Computed values

CuInSn2O6 in R3, #146; PBEsol; volume 12 Å³/atom